Simulation summary

With r2SCAN, we obtain for laurionite-type strontium hydroxide iodide a vibrational contribution to the free energy at 50 K of 96 meV/atom, a vibrational contribution to the free energy at 100 K of 91 meV/atom, a vibrational contribution to the free energy at 200 K of 71 meV/atom, a vibrational contribution to the free energy at 298 K of 42 meV/atom, a vibrational contribution to the free energy at 600 K of -82 meV/atom and a vibrational contribution to the free energy at 1000 K of -300 meV/atom.
With r2SCAN, we obtain for YbCoGe2 (space group Cmcm) a vibrational contribution to the free energy at 50 K of 28 meV/atom, a vibrational contribution to the free energy at 100 K of 23 meV/atom, a vibrational contribution to the free energy at 200 K of 0.0 meV/atom, a vibrational contribution to the free energy at 298 K of -33 meV/atom, a vibrational contribution to the free energy at 600 K of -178 meV/atom and a vibrational contribution to the free energy at 1000 K of -430 meV/atom.